We ran DFT-r2SCAN on VMnRuZn (F-43m) and found that its local magnetic moment on V is -1.37 μ_B, its local magnetic moment on Mn is 3.27 μ_B and its local magnetic moment on Ru is 0.40 μ_B. We ran DFT-r2SCAN on Ca$_2$YAu (P4mm, No. 99) and found that its local magnetic moment on Y is 0.05 μ_B. We ran DFT-r2SCAN on CoNi$_2$ (I4/mmm, No. 139) and found that its local magnetic moment on Co is 2.00 μ_B and its local magnetic moment on Ni is 0.76 μ_B. When CrRh12Ir3 (P4/mmm) is calculated with DFT-r2SCAN, the local magnetic moment on Cr is 2.71 μ_B. We ran DFT-r2SCAN on ZrCo$_5$ (P6/mmm, No. 191) and found that its local magnetic moment on Zr is -0.43 μ_B. We ran DFT-r2SCAN on Y$_3$Zr$_3$CuTe$_2$ (P$\bar{6}$2m, No. 189) and found that its local magnetic moment on Zr is 0.08 μ_B and its local magnetic moment on Cu is 0.08 μ_B. We ran DFT-r2SCAN on Na$_3$MnV$_2$Se$_6$ (C2/m, No. 12) and found that its local magnetic moment on Mn is 3.84 μ_B and its local magnetic moment on V is 1.96 μ_B. We ran DFT-r2SCAN on CaEu(OH)$_2$I$_2$ (Cm, No. 8) and found that its local magnetic moment on Eu is 6.73 μ_B. When Na2Ni2USe4 (P-1) is calculated with DFT-r2SCAN, the local magnetic moment on Ni is 0.92 μ_B and the local magnetic moment on U is -2.01 μ_B. When Fe$_6$CoGe (P4/mmm, No. 123) is calculated with DFT-r2SCAN, the local magnetic moment on Co is 2.04 μ_B and the local magnetic moment on Ge is -0.07 μ_B. We ran r2SCAN+rVV10 on Rb$_2$SrNpS$_4$ (P2/m, No. 10) and found that its local magnetic moment on Np is 2.95 μ_B. When Ba$_9$Al$_4$ (I4/m, No. 87) is calculated with DFT-r2SCAN, the local magnetic moment on Al is 0.13 μ_B. We ran DFT-r2SCAN on YCu$_2$F$_6$ (C2/m, No. 12) and found that its local magnetic moment on Cu is 0.43 μ_B. We ran DFT-r2SCAN on Mn4CuZnC2 (P-6m2) and found that its local magnetic moment on Cu is 0.12 μ_B, its local magnetic moment on Zn is -0.10 μ_B and its local magnetic moment on C is -0.28 μ_B. When CrMnFeGa (I$\bar{4}$m2, No. 119) is calculated with DFT-r2SCAN, the local magnetic moment on Cr is -3.16 μ_B, the local magnetic moment on Mn is 3.30 μ_B, the local magnetic moment on Fe is 2.44 μ_B and the local magnetic moment on Ga is -0.08 μ_B. When Sr$_4$Ti$_3$TaO$_{12}$ (Im$\bar{3}$m, No. 229) is calculated with r2SCAN+U, the local magnetic moment on Ti is 0.21 μ_B and the local magnetic moment on Ta is 0.06 μ_B. We ran DFT-r2SCAN on Ce$_2$MnScS$_6$ (R3, No. 146) and found that its local magnetic moment on Mn is 4.28 μ_B and its local magnetic moment on Sc is 0.05 μ_B. When FeCu$_6$Zn$_5$ (Cmmm, No. 65) is calculated with DFT-r2SCAN, the local magnetic moment on Fe is 3.03 μ_B. We ran r2SCAN+U+rVV10 on C6H12CaMnO12 (C2/c) and found that its local magnetic moment on Mn is 4.26 μ_B. When NiAlCrO$_4$ (P4$_1$, No. 76) is calculated with r2SCAN+U, the local magnetic moment on Ni is -1.66 μ_B and the local magnetic moment on Cr is 2.43 μ_B. When Tl$_2$CuCrS$_4$ (Fddd, No. 70) is calculated with DFT-r2SCAN, the local magnetic moment on Cu is -0.07 μ_B, the local magnetic moment on Cr is 1.24 μ_B and the local magnetic moment on S is -0.06 μ_B. We ran DFT-r2SCAN on Pd$_{12}$PtAu$_3$ (P4/mmm, No. 123) and found that its local magnetic moment on Pt is 0.55 μ_B. We ran r2SCAN+rVV10 on Ga2UBr8 (C2/m) and found that its local magnetic moment on U is 1.96 μ_B. When CdNiRhF6 (P-31c) is calculated with r2SCAN+U, the local magnetic moment on Ni is 1.75 μ_B and the local magnetic moment on Rh is -0.71 μ_B.